First-principles data

Calculations on a Se substitutional on S (site 2 of 6) in Cd5 Pb3 S6 Te2 (Cm) (1 in 12) with AM05 (remark: doubtful: it includes the strain energy of another functional's geometry) yield a substitution energy of 0.0 eV. With DFT (PBEsol), we obtain for a Ga substitutional on Al (6-fold site) in Al13 Ba7 (P-3m1) (1 in 26) a substitution energy of -0.3 eV. With HSE06 hybrid DFT, we obtain for a Te substitutional on As in As1 Cd1 Ge1 P1 Sn1 (P1) (1 in 7) a substitution energy of 0.4 eV. Calculations on Ag substituting for Nb in fergusonite YNbO4 (C2/c) (1 in 4) with DFT (PBEsol) yield a substitution energy of 12.4 eV. With optB88-vdW, we obtain for a Ge substitutional on Ti in 1T-TiS2 (1 in 9) (remark: doubtful: it includes the strain energy of another functional's geometry) a substitution energy of 4.1 eV. Calculations on Li substituting for Pd (10-fold site) in Ca2Pd6Sb (C2/m) (1 in 24) with HSE06 hybrid DFT (remark: doubtful: it includes the strain energy of another functional's geometry) yield a substitution energy of 0.1 eV. Calculations on Na substituting for As in Cu3AsS4 (P-43m) (1 in 4) with mBEEF (remark: doubtful: it includes the strain energy of another functional's geometry) yield a substitution energy of -0.6 eV. Calculations on a Ru substitutional on Ti in MoSi2-type Ti2Pd (1 in 18) with GAM (remark: doubtful: it includes the strain energy of another functional's geometry) yield a substitution energy of 0.5 eV. Calculations on Hf substituting for Ta in TaW2Mo (P4/mmm) (1 in 8) with HSE06 hybrid DFT yield a substitution energy of 0.7 eV. Calculations on a Cu substitutional on Co (site 1 of 3) in B4 Co3 Fe1 (Pm) (1 in 12) with DFT (PBEsol) yield a substitution energy of 1.1 eV. With HSE06 hybrid DFT, we obtain for a Ti substitutional on Zr (6-fold site) in Fe1 Sb5 Zr10 (C2) (1 in 20) (remark: doubtful: it includes the strain energy of another functional's geometry) a substitution energy of 0.0 eV. Calculations on a S substitutional on Se (site 2 of 3) in Mo1 Se3 Te1 Ti1 (P3m1) (1 in 12) with rVV10 yield a substitution energy of -0.4 eV. Calculations on a Sn substitutional on Sb (site 2 of 4) in Sb4 Se1 Te5 (R3m) (1 in 16) with r²SCAN+D3(BJ) yield a substitution energy of -0.3 eV. With HSE06 hybrid DFT, we obtain for a Zr substitutional on W (site 3 of 3) in Al1 Ta6 W5 (C2/m) (1 in 10) a substitution energy of 1.1 eV. With vdW-DF-cx, we obtain for an Au substitutional on Co (site 1 of 2) in Al4 Co2 Cu1 Ru1 (P4/mmm) (1 in 8) (remark: doubtful: it includes the strain energy of another functional's geometry) a substitution energy of 0.6 eV. With r2SCAN meta-GGA, we obtain for an As substitutional on O (site 2 of 2) in red lead (Pb3O4) (1 in 16) a substitution energy of 4.0 eV. Calculations on a Pb substitutional on Mg in Cu1 Ir1 Mg4 (I422) (1 in 32) with BLYP (remark: doubtful: it includes the strain energy of another functional's geometry) yield a substitution energy of 1.1 eV. With SevenNet-l3i5 (machine-learned potential), we obtain for an In substitutional on Ca in Ag2 Ca1 Se2 (P-3m1) (1 in 6) a substitution energy of 3.3 eV. Calculations on a Zr substitutional on Ga in Ga2 Te5 (I4/m) (1 in 8) with HSE06 hybrid DFT (remark: doubtful: it includes the strain energy of another functional's geometry) yield a substitution energy of 0.1 eV. Calculations on a Sn substitutional on P (site 3 of 3) in Al1 In5 P6 (C2) (1 in 18) with DFT (PBEsol) (remark: doubtful: it relaxed to a cell whose proportions differ from the given one's by over 8%) yield a substitution energy of 1.9 eV. With PET-OMat-S (machine-learned potential), we obtain for Mg substituting for Ca in Ca2Rh3Pt (R-3m) (1 in 8) a substitution energy of 0.7 eV. Calculations on a Br substitutional on Se (site 3 of 3) in Sb2 Se3 (P2_1/m) (1 in 24) with r²SCAN-L (remark: doubtful: it includes the strain energy of another functional's geometry) yield a substitution energy of -0.6 eV. Calculations on Sn substituting for Sb in In3P2Sb (P21) (1 in 4) with SevenNet-0 (machine-learned potential) yield a substitution energy of 0.4 eV. With BEEF-vdW, we obtain for a Ge substitutional on P (site 3 of 6) in Al2 In5 N1 P6 (P1) (1 in 12) (remark: doubtful: it includes the strain energy of another functional's geometry) a substitution energy of 2.0 eV. With SevenNet-0 (machine-learned potential), we obtain for O substituting for F (6-fold site) in Cs2RbTiF6 (I4/m) (1 in 18) a substitution energy of -0.3 eV. With r2SCAN meta-GGA, we obtain for an Ir substitutional on Si in thortveitite (Sc2Si2O7) (C2/m) (1 in 8) a substitution energy of 9.0 eV. With r²SCAN+D3(BJ)-ATM, we obtain for a Ru substitutional on Ti in ilmenite-type MgTiO3 (1 in 14) a substitution energy of 7.5 eV. Calculations on an In substitutional on Ga in Ga1 Zn2 (I4/mmm) (1 in 9) with r²SCAN+SOC yield a substitution energy of 0.2 eV. Calculations on a Se substitutional on As (site 2 of 2) in As2 Ga7 P1 Sb4 (Cm) (1 in 6) with PET-MAD-S 1.6 (machine-learned potential) yield a substitution energy of 0.1 eV. Calculations on Sn substituting for Ga (next to 3 As and 1 P) in Ga3Al2P2As3 (C2) (1 in 9) with vdW-DF2 (remark: doubtful: it includes the strain energy of another functional's geometry) yield a substitution energy of 1.7 eV. Calculations on a Sb substitutional on Pd in B2 PdAl (Pm-3m) (1 in 16) with MACE-MPA-0 (machine-learned potential) yield a substitution energy of 3.6 eV. Calculations on a Pt substitutional on W in O4 Sr1 W1 (C2/c) (1 in 4) with HSE06 hybrid DFT (remark: doubtful: it includes the strain energy of another functional's geometry) yield a substitution energy of 11.1 eV.